Simulation summary

Q: What does r2SCAN+rVV10 give for Cu_6 on Cl-terminated Si(100)-(2×1), one Cl per dimer atom (lowest-lying isomer found, unreacted with the support) (remark: this method missed its lab check; an atom lies within the surface; a larger cell may hold a lower, longer shape; rests on an intact structure that is metastable against reacting with the surface)?
A: The energy to split into supported clusters of 3 and 3 atoms is 0.81 eV.